Calculated properties

* clean Si(001)-(2×1), reaction H2Se(g) → SeH* + H* (dissociative adsorption) at neighbouring atoms of two dimers in one row (bare Si and bare Si), A = 2.36 nm² per surface cell: rev-vdW-DF2//r²SCAN+rVV10 (remark: not checked against measurements; a state with two lone dangling bonds may have a lower, spin-polarized form) reaction energy (from the separated reactants to the product) -2.21 eV
* reaction CHC* → CH* + C* on N-terminated ε-TaN(10-11): rev-vdW-DF2 (remark: not checked against measurements) reaction energy (each species adsorbed separately) 0.13 eV
* pristine W(110), reaction Mo(NtBu)2(NMe2)2 → Mo(NtBu)2(NMe2)* + NMe2* (Mo(NtBu)2(NMe2)2 = bis(tert-butylimido)bis(dimethylamido)molybdenum) at a full inhibitor layer of 3-hexyne (bound by hexyne → C6H9* + ½ H2; 3.4 per nm²), less one molecule per cell,, A = 1.48 nm² per cell: optB88-vdW//r²SCAN+rVV10 (remark: not checked against measurements; a product has no bond to the surface, and might desorb; other bonds change too; the inhibitors move aside, over an unknown barrier) reaction energy (from the separated reactants to the adsorbed products) -0.13 eV
* dried amorphous SiO2, with strained, exposed Si and 1.4 free OH per nm², reaction HfCp(NMe2)3 → Hf(C5H5)(NMe2)2* + NMe2* (opening one of the surface's Si-O bonds; HfCp(NMe2)3 = (cyclopentadienyl)tris(dimethylamido)hafnium), 1.45 nm² cell: r²SCAN+rVV10 (remark: not checked against measurements; one patch of a glass that a learned potential made; the slab has a lower form) reaction energy (from the separated reactants to the adsorbed products) -3.85 eV